{"formula": "gallium mononitride (GaN)", "case": "F_N-Mg_Ga associate, spin-1/2 center with charge 0 and roughly C1 symmetry", "xc": "DD-PBE0 on HSE06 geometries", "remark": "this charge is never the stable one", "combined contribution of all fluorine atoms to the net spin magnetisation [electrons]": 0.13, "combined contribution of all gallium atoms to the net spin magnetisation [electrons]": 0.50, "combined contribution of all magnesium atoms to the net spin magnetisation [electrons]": 0.03, "combined contribution of all nitrogen atoms to the net spin magnetisation [electrons]": 0.35}
{"formula": "quartz-type germanium(IV) oxide", "case": "F_O-v_Ge associate, spin-1/2 center with charge 0 and roughly C1 symmetry", "xc": "DD-PBE0 on HSE06 geometries", "combined contribution of all fluorine atoms to the net spin magnetisation [electrons]": 0.00, "combined contribution of all germanium atoms to the net spin magnetisation [electrons]": -0.01, "combined contribution of all oxygen atoms to the net spin magnetisation [electrons]": 1.01}